PET-MAD-S 1.6 (machine-learned potential) predicts that barium hexafluorostannate (No. 148) has an energy of formation of -3.39 eV/atom.
r2SCAN+SOC gives InGa₅AlAs₇ (No. 160) a volume of 23.6 Å³/atom.